DFT results

compound & case & functional & remark & result \\
\hline
gaseous CoCp(C2H4)2⁺ & doublet, cation of: (cyclopentadienyl)bis(ethylene)cobalt & ωB97X-D3(BJ) & - & shortest Co-C distance (center to ligand) 2.076 Å; longest Co-C distance (center to ligand) 2.241 Å; C2H4-Co-C2H4 angle 100 degrees; smallest C2H4-Co-Cp angle 128 degrees; largest C2H4-Co-Cp angle 129 degrees \\
gaseous CoCp(chd) & chd: 1,3-cyclohexadiene & PBE0-D3(BJ) & - & shortest Co-C distance (centre to ligand) 1.953 Å; longest Co-C distance (centre to ligand) 2.098 Å; intrinsic atomic orbital charge on the central Co 0.85 e; Bader charge on the central Co 0.66 e \\
gaseous CoMe(CO)4⁻ & doublet, rearranged, anion of: tetracarbonyl(methyl)cobalt & ωB97X-D3(BJ) & - & shortest Co-C distance 1.766 Å \\
gaseous Co(MeCp)2⁻ & triplet, anion of: bis(methylcyclopentadienyl)cobalt & ωB97X-D3(BJ) & - & shortest Co-C distance (center to ligand) 2.224 Å; longest Co-C distance (center to ligand) 2.285 Å; MeCp-Co-MeCp angle 177 degrees \\
gaseous Co(CO)3(NO)⁺ & doublet, cation of: tricarbonyl(nitrosyl)cobalt & ωB97X-D3(BJ) & - & shortest Co-C distance (center to ligand) 1.972 Å; longest Co-C distance (center to ligand) 1.993 Å; Co-N distance 1.811 Å; smallest C-Co-C angle 98 degrees; largest C-Co-C angle 103 degrees; smallest C-Co-N angle 99 degrees \\
gaseous CoCp(C2H4)⁻ & doublet, anion of: (cyclopentadienyl)(ethylene)cobalt & ωB97X-D3(BJ) & - & shortest Co-C distance (center to ligand) 1.960 Å; longest Co-C distance (center to ligand) 2.144 Å; C2H4-Co-Cp angle 176 degrees \\
gaseous Co(allyl)(CO)2⁻ & doublet, anion of: (allyl)dicarbonylcobalt & ωB97X-D3(BJ) & - & shortest Co-C distance (center to ligand) 1.753 Å; longest Co-C distance (center to ligand) 2.130 Å; C-Co-C angle 114 degrees; smallest C-Co-allyl angle 116 degrees; largest C-Co-allyl angle 122 degrees \\
gaseous CoCp(CO)(N2) & name: carbonyl(cyclopentadienyl)(dinitrogen)cobalt & ωB97X-D3(BJ) & a ground state's spin is unsure & shortest Co-C distance (center to ligand) 1.755 Å; longest Co-C distance (center to ligand) 2.115 Å; Co-N distance (center to ligand) 1.817 Å; C-Co-Cp angle 132 degrees; C-Co-N angle 96 degrees; Cp-Co-N angle 132 degrees \\
gaseous CoCp(CO)(NH3) & - & PBE0-D3(BJ) & a ground state's spin is unsure & shortest Co-C distance (centre to ligand) 1.784 Å; longest Co-C distance (centre to ligand) 2.263 Å; Co-N distance (centre to ligand) 2.185 Å; intrinsic atomic orbital charge on the central Co 0.85 e; Bader charge on the central Co 0.78 e \\
gaseous Co(MeCp)2⁺ & singlet, cation of: bis(methylcyclopentadienyl)cobalt & ωB97X-D3(BJ) & - & shortest Co-C distance (center to ligand) 2.025 Å; longest Co-C distance (center to ligand) 2.045 Å; MeCp-Co-MeCp angle 180 degrees \\
gaseous Co(CO)2(NO)(NH3)⁺ & doublet, cation of: amminedicarbonyl(nitrosyl)cobalt & ωB97X-D3(BJ) & - & shortest Co-C distance (center to ligand) 1.937 Å; longest Co-C distance (center to ligand) 1.965 Å; shortest Co-N distance (center to ligand) 1.822 Å; longest Co-N distance (center to ligand) 2.093 Å; C-Co-C angle 98 degrees; smallest C-Co-N angle 100 degrees \\
gaseous CoCp(C4H6) & C4H6: butadiene & PBE0-D3(BJ) & - & shortest Co-C distance (centre to ligand) 1.958 Å; longest Co-C distance (centre to ligand) 2.088 Å; intrinsic atomic orbital charge on the central Co 0.87 e; Bader charge on the central Co 0.68 e \\